Simulation summary

* HfZrO4 (Pc), Ta on Hf's site next to interstitial H, polar orthorhombic phase, Hf and Zr in alternate (001) planes, charge -1, spin 1/2, about C1 symmetry, nucleus: Ta with 1 H at 1.82 Å and 7 O at 2.01 to 2.75 Å, part of the defect and with the most spin: DD-PBE0 on HSE06 geometries (remark: transition-metal guests' couplings missed their lab check; much of the isotropic part may be the PAW potential's error; the PAW potential made test molecules' isotropic parts too large; the orbital term is left out, and may be large; the isotropic part lacks core polarization) isotropic hyperfine interaction parameter for tantalum-181 -394 MHz